Computed values

formula	symmetry	system	method	remark	result
Mg2Cd2S3Te	P3m1, trigonal	-	r²SCAN+D3(BJ)	-	m_h* (harmonic average over directions) 0.366 m_e
Mg2Hg2ZnCd3S8	Pm, monoclinic	-	GGA-PBEsol	doubtful: it relaxed to a cell whose proportions differ from the given one's by over 8%	m_h* (harmonic average over directions) 0.349 m_e; energy of mixing ΔE_mix (reference states: MgHgZn2S4 and MgHgCd2S4, both in space group R3m) 1.647 meV atom⁻¹
Ga2BN3	Amm2, orthorhombic	-	GLLB-SC	-	m_h* (harmonic average over directions) 2.662 m_e
Ba4TeSe3S4	Cm, monoclinic	-	rev-vdW-DF2	-	m_h* (harmonic average over directions) 0.563 m_e; energy of mixing ΔE_mix (reference states: BaSeS and BaTeS, both in space group Cmcm) 2.582 meV atom⁻¹
HfZrS2Se2	C2/m, monoclinic	sheet, 1-layer	r²SCAN+D3(BJ)	-	m_h* (harmonic average over directions) 0.232 m_e
RbAuS2	Cmcm, orthorhombic	-	GGA-PBEsol	doubtful	m_h* (harmonic average over directions) 1.126 m_e
Tl2O6BrCl	R3m	-	BEEF-vdW	-	m_h* (harmonic average over directions) 8.948 m_e; Hill-averaged shear modulus G_H 5.98 GPa; Hill-averaged Young's modulus 15.45 GPa; elastic constant C11 26.20 GPa; elastic constant C12 11.29 GPa; elastic constant C13 8.06 GPa
Sn2GeZnO4	Pm, monoclinic	-	rVV10	-	m_h* (harmonic average over directions) 0.623 m_e; Hill-averaged shear modulus G_H 15.07 GPa; Hill-averaged Young's modulus 38.04 GPa; largest normal-mode wavenumber at the simulation cell's Brillouin-zone center 599.2 cm⁻¹; energy of mixing ΔE_mix (reference states: Sn3ZnO4 and Ge3ZnO4, both in space group Pm) 4.282 meV atom⁻¹; polycrystalline Poisson's ratio ν (Hill average) 0.262
Al4SeS3Te2	Cm	-	HSE06	-	m_h* (harmonic average over directions) 1.712 m_e; energy of mixing ΔE_mix (reference states: Al2Se2Te and Al2S2Te, both in space group I41md) 1.145 meV atom⁻¹
Mg2Zn4Se5Te	Cm, monoclinic	-	r²SCAN	-	m_h* (harmonic average over directions) 0.384 m_e
K5H4F	Immm, orthorhombic	-	r²SCAN+rVV10	-	m_h* (harmonic average over directions) 1.724 m_e
ScGaAl8N10	C2/m, monoclinic	-	HSE06	-	m_h* (harmonic average over directions) 0.561 m_e; energy of mixing ΔE_mix (reference states: GaAl4N5 and ScAl4N5, both in space group Immm) -6.242 meV atom⁻¹
SnPb3Se2Te2	Imm2, orthorhombic	-	r²SCAN	doubtful: the gap is so narrow that the bands may be inverted	m_h* (harmonic average over directions) 0.090 m_e
BaZnSe2	P4_2/m, tetragonal	-	LDA	-	m_h* (harmonic average over directions) 0.586 m_e
Cs2Rb2RhO4	Cm, monoclinic	-	TASK	doubtful	m_h* (harmonic average over directions) 4.215 m_e
Cd4HgS2Te2Se	Cm	-	GGA-PBEsol	doubtful: the gap is so narrow that the bands may be inverted	m_h* (harmonic average over directions) 0.090 m_e
K3ScH2F4	C2/m	-	GGA-PBEsol	doubtful	m_h* (harmonic average over directions) 1.896 m_e
CsLiCd3O4	Cm	-	r²SCAN	-	m_h* (harmonic average over directions) 0.956 m_e; Hill-averaged shear modulus G_H 27.64 GPa; Hill-averaged Young's modulus 73.97 GPa; polycrystalline Poisson's ratio ν (Hill average) 0.338; speed of sound (longitudinal, polycrystalline) 4.254 km s⁻¹
CaGeSeO6	P312, trigonal	-	MS0	doubtful	m_h* (harmonic average over directions) 5.557 m_e
K2SBr6	Fm-3m, cubic	-	TPSS	doubtful	m_h* (harmonic average over directions) 1.122 m_e
Mg4Te3S	Amm2, orthorhombic	-	SOGGA	-	m_h* (harmonic average over directions) 0.484 m_e; largest normal-mode wavenumber at the simulation cell's Brillouin-zone center 321.7 cm⁻¹
Ca4PBr5	C2/m, monoclinic	-	MGGAC	doubtful	m_h* (harmonic average over directions) 1.032 m_e
BaHfWN4	P2_1/m, monoclinic	-	GGA-PBEsol	doubtful	m_h* (harmonic average over directions) 1.289 m_e
WSTe	Imm2, orthorhombic	sheet, 2 monolayers	r²SCAN+D3(BJ)	-	m_h* (harmonic average over directions) 2.680 m_e